SrGe2O5 (space group Cmce), at 300 K | r2SCAN | frequency at which the normalised accumulated lattice thermal conductivity for 100 nm crystallites reaches 50% 111 cm-1 | frequency at which the normalised accumulated lattice thermal conductivity for 100 nm crystallites reaches 90% 401 cm-1
laurite (RuS2), at 600 K | r2SCAN | frequency at which the normalised accumulated lattice thermal conductivity for 100 nm crystallites reaches 50% 126 cm-1 | frequency at which the normalised accumulated lattice thermal conductivity for 100 nm crystallites reaches 90% 300 cm-1